Calculated properties

3C-silicon carbide, Mo-for-Si substitution, spin state with total moment 0 μB for defect charge +2 and 1 μB for defect charge +1; r2SCAN (remark: such energies were too low in their lab check); vertical emission energy for radiative electron capture at charge state +2: 1.03 eV; optical ionization energy (vertical) for electron detrapping from charge +1: 1.63 eV; vertical luminescence energy for valence-band hole capture, initial defect charge +1: 0.10 eV; vertical optical ionization energy, hole to the valence band, initial charge state +2: 0.69 eV
tetragonal Nb₄N₃ (I4/mmm), Mo diffusion by exchange with a vacancy, Nb-site species + V_Nb pair, chemical-potential range cut off by elemental precipitation or spontaneous vacancies, stability against other compounds not imposed; RPBE on r²SCAN geometries (remark: the same calculation in r2SCAN missed its lab check; diffusion in real samples may be far faster); activation energy for diffusion including vacancy formation in the niobium-rich limit: 4.76 eV; activation energy for diffusion including vacancy formation in the nitrogen-rich limit: 3.39 eV
hexagonal La2O3 (P-3m1), Al on La's site next to Y on La's site, charge -1, spin 1/2, about Cs symmetry, nucleus: La with 7 O at 2.37 to 2.82 Å, 5.21 Å from the atom with the most spin; HSE06 (remark: the isotropic part lacks core polarization); lanthanum-139 principal hyperfine constant closest to zero: -1.91 MHz; intermediate-magnitude principal value of the HFC tensor A(¹³⁹La): -12.2 MHz; lanthanum-139 principal hyperfine constant Azz (largest in magnitude): -13.9 MHz
Hf₀.₂₅Zr₀.₇₅O₂:Y (Pca2₁, 6.25% cation-site substitution, 1.56% of O sites vacant for charge balance), σ = 0, Zr₂₃Hf₇Y₂O₆₃ SQS (one configuration), homogeneous P reversal through P4_2/nmc; r²SCAN+rVV10 (remark: this method missed its lab check; real films switch at far lower fields); intrinsic Ec from the steepest slope of the path (forward): 8.9 MV/cm; backward intrinsic coercive field (maximum-slope estimate from the switching path): 6.9 MV/cm
surface reaction H₂(ads) → 2 H(ads) on Ir(211) with 2.2 preadsorbed EtCp ligands per nm², surface cell area 1.82 nm²; rev-vdW-DF2 (remark: this method missed its lab check on clean surfaces' barriers; the saddle is mainly another motion than the bond's breaking); ETS − EIS, with the adsorbed reactant as initial state: 0.06 eV; reverse activation energy relative to the separately adsorbed products: 1.26 eV
the reaction HCOOH* + Cl* → HCOO* + HCl* on Mo(321) precovered with 7.2 Cl per nm², 1.11 nm² cell; r²SCAN+rVV10//rev-vdW-DF2 (remark: the same calculation in rev-vdW-DF2 missed its lab check on clean surfaces' barriers; the layer rearranges into a higher form than its reference, and a lower one may exist; the barrier may be too high, as the path starts above the reactants' lowest state); activation barrier from reactants adsorbed at infinite separation: 2.03 eV
β-Si₃N₄(101̄0) surface with 4.5 NH₂ groups and 4.5 NH groups per nm², etch step (*N)SiF3 + HF(g) → *NH + SiF4(g) (HF breaking the last Si-N back bond; once the site has reacted with 2 HF; the site also has a dative bond to *NH2), 1.32 nm² surface cell; r²SCAN+rVV10 (remark: charges from the smooth valence density); atoms-in-molecules charge on the reacting silicon atom in the transition structure: 3.24 e; atoms-in-molecules charge on the reacting fluorine atom in the transition structure: -0.82 e; atoms-in-molecules charge on the reacting hydrogen atom in the transition structure: 0.71 e
As vacancy near the interface of Al₂O₃ on an As-terminated GaAs(001) surface, 3.6 Å into the GaAs from interface 1, the upper As-terminated (001) face of GaAs against Al2O3, at a site bonded to 4 Ga; r2SCAN (remark: one site in one model; the defect moves or rebonds away from this site; not converged with the cell's size; the same calculation in HSE06 missed its lab check); Et − Ev (-1/-3), GaAs: 0.83 eV
gaseous HfH(vinyl)3, name: hydridotrivinylhafnium; G0W0@ωB97X-D3(BJ)//ωB97X-D3(BJ) (remark: not checked against measurements); ionization energy of occupied level 1, counted from the highest, degenerate levels grouped: 9.8 eV; ionization energy of occupied level 2, counted from the highest, degenerate levels grouped: 9.9 eV; ionization energy of occupied level 3, counted from the highest, degenerate levels grouped: 9.9 eV; ionization energy of occupied level 4, counted from the highest, degenerate levels grouped: 10.1 eV; ionization energy of occupied level 5, counted from the highest, degenerate levels grouped: 10.8 eV; ionization energy of occupied level 6, counted from the highest, degenerate levels grouped: 13.9 eV
Si(100)-(2×1), with one Cl on each dimer atom, etch step Cl(g) → Cl (on its neighbour Si), with the surface's Si-Si parted (the first reaction of Cl• near the C-Si back bond of (*Si)2CCl2; once the site has reacted with 1 Cl2; C in place of the reacting Si atom), 1.18 nm² cell; r²SCAN+rVV10 (remark: includes the strain of a crowded layer; without the halogen atom's spin-orbit coupling); zero-point energy correction to the pre-reaction adsorption energy: 0.01 eV
gaseous BF2I, name: difluoroiodoborane; binary-encounter-Bethe (BEB) theory on G0W0 levels//ωB97X-D3(BJ) (remark: not checked against measurements); electron-impact ionization rate constant (Maxwellian EEDF, Te = 2 eV): 2.2e-16 m³/s; electron-impact ionization rate constant (Maxwellian EEDF, Te = 3 eV): 1.8e-15 m³/s; electron-impact ionization rate constant (Maxwellian EEDF, Te = 5 eV): 1.2e-14 m³/s; electron-impact ionization rate constant (Maxwellian EEDF, Te = 10 eV): 5.9e-14 m³/s
fluorine-terminated m-HfO₂(1̄11) with a F surface density of 18.3 nm⁻², ligand transfer F* + SiHCl(CH3)2 → H* + SiFCl(CH3)2, which hands H to a top Hf atom (originally bonded to 5 F and 3 O), 1.31 nm² surface cell; rev-vdW-DF2//r²SCAN+rVV10 (remark: not checked against measurements; the starting site has a lower form; the surface is metastable, as it has a lower form); adsorption energy before reaction (negative if bound): -0.49 eV; reaction energy with products still adsorbed, relative to the separated reactants: 0.37 eV; E_rxn for the most stable form of the surface found, isolated reactants to isolated products: 0.29 eV
Al₂O₃ on (0001)-oriented GaN, O atom (bonded to 3 Al at 1.73 to 1.86 Å; 2.4 Å from the defect's centre; 3.4 Å into the amorphous Al2O3 from the interface at the N face (000-1) of GaN) at interstitial H (charge -1; 5.2 Å into the amorphous Al2O3 from the interface at the Ga face (0001) of GaN) in a stack; PBEsol ΔSCF on HSE06 geometries (remark: atoms' shifts narrowly missed their lab check; one small model of the interface; the glass has partly ordered; atoms move off their sites); O 1s binding energy shift relative to the average inside the defect-free amorphous Al₂O₃: -1.73 eV; initial-state contribution to the O 1s core-level shift relative to the mean line position inside defect-free amorphous Al₂O₃: -1.71 eV; O 1s final-state shift, referenced to the mean peak position in the interior of the pristine amorphous Al₂O₃: -0.02 eV
α-aluminium oxide (R3̄c), Hf-for-Al substitution next to a missing O atom, charge -3, atom: Al with 3 O at 1.93 to 2.35 Å and 1 Hf at 2.51 Å, 1.3 Å from the defect; HSE06 ΔSCF on r²SCAN geometries (remark: such values missed their lab check, which had only other elements); Al 2p core-level shift (CLS) referenced to the ideal bulk crystal: -3.74 eV
cubic BN (F-43m) doped with O on 6.25% of the N sites (5.3×10²¹ cm⁻³), periodically repeated neutral dopants, lattice constants fixed at the undoped r2SCAN values, no SOC; LAK on r²SCAN geometries (remark: not checked against measurements); electron–dopant scattering potential (rms matrix element × cell volume) for states 1.74 Å⁻¹ apart and 0.00 eV from the band edge: 86 eV Å³
V_O near the interface of m-ZrO₂ (001) over amorphous SiO₂, distance from interface 2 into m-ZrO₂: 0.8 Å, site bonded to 2 zirconium atoms; TASK (remark: one site in one model; the same calculation in HSE06 missed its lab check); effective electron correlation energy, U_eff, of the defect in charge state +1: 0.54 eV; effective electron correlation energy, U_eff, of the defect in charge state 0: 0.72 eV; effective electron correlation energy, U_eff, of the defect in charge state -1: 0.56 eV